DFT results

## L10 PdPt (P4/mmm), (110) surface, 9.7 Å film
rev-vdW-DF2 results
remark: doubtful: it includes the strain energy of another functional's geometry
surface formation energy: 2.09 J/m^2

## AlB2-type LuB2 (P6/mmm), (11-20) surface, 6.4 Å film
r2SCAN results
surface formation energy: 2.64 J/m^2

## tr6-calcium digermanide (11-20), thickness t = 6.0 Å
LAK results
remark: doubtful: it includes the strain energy of another functional's geometry
surface formation energy: 0.72 J/m^2

## Ga2AlSbAs2 (P3m1), (11-20) surface, 4.1 Å film
PBEsol results
surface formation energy: 0.53 J/m^2

## Al2NP (11-20) (No. 156), thickness t = 8.7 Å
PBEsol+D3 results
remark: doubtful: it includes the strain energy of another functional's geometry
surface formation energy: 0.68 J/m^2

## ordered Mg0.5Zn0.5Te (11-20) (No. 160), thickness t = 8.8 Å
PBE results
remark: doubtful: it includes the strain energy of another functional's geometry
surface formation energy: 0.25 J/m^2

## Ca3CdO4 (1 1 0) (No. 123), thickness t = 11.9 Å
r2SCAN results
remark: doubtful: it includes the strain energy of another functional's geometry
surface formation energy: 0.75 J/m^2

## Ta2NbN3 (10-10) (No. 189), thickness t = 4.5 Å
PET-OMat-S (machine-learned potential) results
surface formation energy: 2.78 J/m^2

## rock-salt tin arsenide (1 1 0), thickness t = 8.1 Å
MACE-MPA-0 (machine-learned potential) results
surface formation energy: 0.36 J/m^2

## CoNiGeSi (1 0 0) (No. 4), thickness t = 13.5 Å
PBEsol results
surface formation energy: 1.12 J/m^2

## BiSb3SeTe5 (Cm), (010) surface, 8.5 Å film
PET-OMAD-S (machine-learned potential) results
surface formation energy: 0.35 J/m^2

## ordered Hf0.5Zr0.5N (0 1 0) (No. 12), thickness t = 8.1 Å
PET-OMAD-S (machine-learned potential) results
surface formation energy: 2.81 J/m^2